First-principles data

| Compound | Space group | System | Theory | Remark | Result |
|---|---|---|---|---|---|
| Ru(10-15) slab with a CH3C adsorbate layer | - | A = 1.35 nm² | RPBE//rev-vdW-DF2 | - | average formation energy per adsorbed species at 0.7 per square nanometre, relative to CH4 and H2 in the gas phase 1.80 eV; average formation energy per adsorbed species at 3.0 per square nanometre, relative to CH4 and H2 in the gas phase 1.63 eV; average formation energy per adsorbed species at 4.4 per square nanometre, relative to CH4 and H2 in the gas phase 1.64 eV; average formation energy per adsorbed species at 5.9 per square nanometre, relative to CH4 and H2 in the gas phase 1.75 eV; average formation energy per adsorbed species at 7.4 per square nanometre, relative to CH4 and H2 in the gas phase 1.95 eV; average formation energy per adsorbed species at 8.9 per square nanometre, relative to CH4 and H2 in the gas phase 2.12 eV |
| CuAu-I ordered GaInAs2 | P-4m2 | vacant In site paired with interstitial H, ordered alloy, lowest-energy configuration for each charge state | HSE06 hybrid DFT | it may have changed its form; not checked against measurements | (0/-1) charge transition level above the VBM at +2% biaxial strain in the (001) plane 0.230 eV |
| MgO | - | Rh at the Mg position, q = +1, no scattering by free electrons or holes | HSE06 (partly with r2SCAN force constants) + T-matrix and Boltzmann transport | the same calculation in r2SCAN missed its lab check on dopants that give free carriers; the defect's scattering is probably a little low | concentration of defects at which the phonon thermal conductivity at 300 K falls by 10% 3.5e+19 cm^-3; concentration of defects at which the phonon thermal conductivity at 300 K falls by 50% 5.4e+20 cm^-3 |
| amorphous oxide with a metal composition of In:Ga:Zn = 1:3:2 | - | Zn atom (bonded to 5 O; 3.61 Å from the defect) at an O vacancy holding two H (charge 0; as two H on metals; the missing O was bonded to 2 In, 1 Ga and 1 Zn; nearest metals In at 1.6 Å, Ga at 1.8 Å, Zn at 2.7 Å, In at 3.3 Å and Ga at 3.8 Å) | LAK on r2SCAN geometries | such values missed their lab check; a learned potential made the glass; the structure isn't a minimum in HSE06; includes a lasting rearrangement of the glass | QCC C_Q for Zn-67 9.9 MHz |
| amorphous InGaO_x (In/Ga = 1/1) | - | In atom (bonded to 6 O at 2.08 to 2.42 Å), quenched, defect-free, sample ID 4 | HSE06 on r2SCAN geometries | such values missed their lab check, which had only other elements; a learned potential made the glass | ¹¹⁵In nuclear quadrupole coupling constant (C_Q) -284 MHz |
| hydroxylated monoclinic ZrO2(-111), with 4.5 bridging OH per nm² | - | reaction O-H* + Hf(NMe2)4 → O-Hf(NMe2)3* + HNMe2 (Hf(NMe2)4 = tetrakis(dimethylamido)hafnium) at a full inhibitor layer of butanal (bound by butanal + H* → C4H9O*; 3.0 per nm²), 1.33 nm² cell, gas at 10 Pa | transition-state theory on r2SCAN+rVV10 | not checked against measurements; an unconfirmed saddle; the separated products may be too high; with estimated vibrations | base-10 logarithm of the per-site net rate in s⁻¹ at 150 °C, assuming no competing reactions -10.9; base-10 logarithm of the per-site net rate in s⁻¹ at 250 °C, assuming no competing reactions -10.2; base-10 logarithm of the per-site net rate in s⁻¹ at 350 °C, assuming no competing reactions -9.8 |
| ZnO | P6_3mc | WZ, (11-22)[-1-123] shear loading, other σij = 0 | HSE06 on r2SCAN geometries | the same calculation in r2SCAN missed its lab check | theoretical strength in shear τth (estimated at the strain of the r²SCAN stress peak) 8.70 GPa |
| 2H-MoSe2 (P63/mmc) with As on 6.25% of the Se sites (2.0×10²¹ cm⁻³) | - | bulk layered crystal, periodic array of neutral dopants, at the undoped r2SCAN+rVV10 lattice, no spin-orbit coupling | TASK on r2SCAN+rVV10 geometries | the same calculation in HSE06 missed its lab check | optical mass for E ∥ c in the rigid-band model of the undoped crystal at matched hole density 1.59 mₑ; m*_opt ⊥ c (rigid-band model of the undoped host at the same hole density) 0.857 mₑ |
| zinc-blende GaP | F-43m | interstitial Ga, charge +2, spin 1/2, about Td symmetry, nucleus: P with 5 Ga at 2.41 to 2.46 Å, 2.41 Å from the atom with the most spin, mean of 4 alike | r2SCAN on HSE06 geometries | - | N↑ − N↓ in the atom's Voronoi cell 0.036 electrons |
| amorphous SiO2 with 4.1 OH/nm² | - | gain peak (mostly the antisymmetric deformation of CH3 bonded to Si) in the infrared difference spectrum (after less before, reacting groups only, field normal to the surface, 20 cm-1 line width) of the step O-H* + SiMe3Cl → O-SiMe2Cl* + CH4, simulation cell of 1.5 nm² | r2SCAN+rVV10 | such values missed their lab check in r2SCAN+rVV10; one small patch, and a learned potential made the glass; the product may have lower forms | wave number (harmonic) 1439 cm-1 |
| the reaction Mo(cyclo[CCHCHCHCHCH])(CO)3* → Mo(CO)3* + cyclo[CCHCHCHCHCH]* on Mo(110) | - | - | r2SCAN+rVV10//rev-vdW-DF2 | the same calculation in rev-vdW-DF2 missed its lab check | Ea from the adsorbed reactant 0.47 eV |
| amorphous oxide with a metal composition of In:Ga:Zn = 5:1:3 | - | In atom (bonded to 5 O; 2.44 Å from the defect) at interstitial H (charge -1; as a hydroxyl; nearest metals In at 2.4 Å, In at 2.6 Å, In at 2.6 Å, Ga at 2.7 Å and In at 3.0 Å) | LAK on r2SCAN geometries | such values missed their lab check, which had only other elements; a learned potential made the glass; the structure isn't a minimum in HSE06; it may ionize in a larger cell; metals trap two of the electrons, and in HSE06 such forms are almost never as stable as charge +1 | ¹¹⁵In nuclear quadrupole coupling constant (C_Q) -88 MHz |
| H2Se/NH-terminated TiN(111), NH filling the next N layer | - | associative (non-dissociative) adsorption at 1.08 nm⁻² | vdW-DF2 | not checked against measurements; an idealized termination | electronic adsorption energy ΔE_ads, exothermic negative -0.22 eV |
| one Ir atom on free-standing pristine monolayer 1T-ZrS2 | - | at the transition state for passing through | r2SCAN+rVV10 | - | absolute out-of-plane displacement from the sheet mid-plane 0.17 Å; Bader charge on the Ir atom -0.21 e; Hirshfeld magnetic moment of Ir 0.24 μB; total magnetization 1 μB; shortest Ir–S interatomic distance 2.37 Å; shortest Ir–Zr interatomic distance 2.53 Å |
| amorphous Al2O3 with 7.2 OH per nm² | - | reaction O-H* + MoCl5 → O-MoCl4* + HCl at a full inhibitor layer of benzotriazole (bound by benzotriazole + OH* → C6H4N3* + H2O; 3.6 per nm²), 1.11 nm² cell | r2SCAN+rVV10 | not checked against measurements; a structure isn't fully relaxed; from a constrained structure, not a true saddle; one patch of a glass that a learned potential made; the slab has a lower form | ETS relative to the separated reactants 3.30 eV; activation energy from the adsorbed state 3.90 eV; transition-state energy difference between the inhibited and uninhibited surfaces (inhibited − uninhibited, each at its best site) 4.61 eV |
| AlCo | Pm-3m | S diffusing interstitially | PBEsol + harmonic transition-state theory on rescaled r2SCAN geometries and vibrations | not checked against measurements; run without spin, though r2SCAN would give the crystal moments; the small cell strains the interstitial, raising its energy; the small cell strains the saddle, raising its energy; most of the impurity would be trapped at vacancies, so a measured diffusivity would be lower | log10 diffusivity (m²/s, T = 100 °C) -14.9; log10 diffusivity (m²/s, T = 400 °C) -11.4; log10 diffusivity (m²/s, T = 800 °C) -9.7; activation energy for diffusion from the Arrhenius slope at 400 °C 0.60 eV; common logarithm of the diffusion frequency factor D₀ in m²/s at 400 °C -6.9 |
| C | Fd-3m | substitutional Sr dopant, charge state -1, 1 unpaired electron, free-carrier scattering neglected, defect concentration 1 × 10²⁰ cm⁻³ | r2SCAN + T-matrix and Boltzmann transport | this method missed its lab check on dopants that give free carriers; leaves out scattering by the defect's spin or reorientation; its structure depends on the supercell's size | κL (300 K, defect mass perturbation only) 568 W/(m K); phonon thermal conductivity at 300 K with defect-induced force-constant changes but no mass difference 438 W/(m K) |
| two-atom system of uncharged Cd and W in free space | - | for the lowest state found, signed by the polarity of the tungsten end | scalar-relativistic r2SCAN | - | dipole moment function μ(R) at R = 0.9 Å 3.31 D; dipole moment function μ(R) at R = 1 Å 3.46 D; dipole moment function μ(R) at R = 1.1 Å 1.84 D; dipole moment function μ(R) at R = 1.2 Å 2.17 D; dipole moment function μ(R) at R = 1.3 Å 2.14 D; dipole moment function μ(R) at R = 1.4 Å 1.82 D |
| gas-phase dissociative ionization e⁻ + Li(Me-amd) → Li + Me-amd⁺ (rearranged) + 2 e⁻ | - | Me-amd: N,N'-dimethylacetamidinato | ωB97M-V//ωB97X-D3(BJ) | not checked against measurements | thermochemical threshold Eth(0 K) 11.98 eV |
| Al-doped wurtzite Ga0.75Sc0.25N with Al on 16.7% of cation sites | - | no applied stress, one SQS realization with cell contents Ga28Sc12Al8N48 | GGA-PBEsol | not checked against measurements | longitudinal wave velocity along the c axis at constant electric displacement 7.45 km/s |
| HfZrO4 | Pc | vacancy of O, polar orthorhombic phase, Hf and Zr in alternate (001) planes, charge +1, spin 1/2, on the O site with 1 Hf and 2 Zr at a mean 2.11 Å, about C1 symmetry, nucleus: O with 2 Zr at 2.11 to 2.36 Å and 2 Hf at 2.18 to 2.19 Å, 4.5 Å from the atom with the most spin | HSE06 hybrid DFT | - | ¹⁷O A_iso -10.3 MHz; uniaxial hyperfine constant b of the oxygen-17 nucleus (A∥ = a + 2b) -3.83 MHz; ¹⁷O quadrupole coupling constant -0.87 MHz; electric field gradient asymmetry parameter 0.88; N↑ − N↓ in the atom's Voronoi cell 0.061 electrons; PAW-sphere s spin population of the atom 0.001 electrons |
| Lu-doped wurtzite AlN with Lu on 8.33% of cation sites | - | 0 GPa, one Al44Lu4N48 quasirandom supercell, spatially uniform +P to −P switching through P6_3/mmc | r2SCAN+rVV10 | this method missed its lab check; real films switch at far lower fields | ideal coercive field from the steepest point of the switching energy profile, forward 27.8 MV/cm; intrinsic coercive field from the maximum slope of the switching path, backward 27.8 MV/cm |
| gas-phase dissociation Si(OEt)2 → Si(OEt) + OEt | - | - | r2SCAN-D4//ωB97X-D3(BJ) | not checked against measurements; a structure keeps a stray imaginary mode | energy required to break the bond at T = 0 K 4.49 eV |
| pristine m-HfO2(001) | - | ordered monolayer of the thiol C8H18S (R-SH → RS* + H*, R = octyl, H* on a surface anion), Γ = 2.53 molecules nm⁻², 2/cell | rev-vdW-DF2 | includes a rearrangement of the surface | number of gauche torsions along the tails, Ng 0 per cell; average number of bonds to the surface 1 per molecule; average S(molecule)–Hf(surface) bond distance 2.49 Å |